Computed values

r²SCAN+rVV10 predicts that a surface O atom (bonded to H and Si, and to W of the adsorbate; donating an H bond to O; level with the adsorbate-free surface's top heavy atom) beside intact adsorbed WOF4 on α-cristobalite SiO<sub>2</sub>(101) slab with single (Q3) silanols at a coverage of 4.9 nm⁻² (surface coverage 0.61 nm⁻²) has a bonded O–H distance of 0.98 Å, a bonded O–Si distance of 1.66 Å, an O(surface)-W(adsorbate) bond distance of 2.34 Å and a H···acceptor distance of the hydrogen bond donated to O of 2.16 Å.